| Formula | System | Theory | Remark | (+2/0) charge transition level above the VBM of Si0.25Ge0.75 [eV] |
|---|---|---|---|---|
| a regular Si-Si bond with added 2 F near the interface of SiO2 on relaxed Si0.25Ge0.75(001) | 0.7 Å into the Si0.25Ge0.75 from interface 2 | HISS | one site in one model; one charge is only metastable; the same calculation in HSE06 missed its lab check | -0.76 |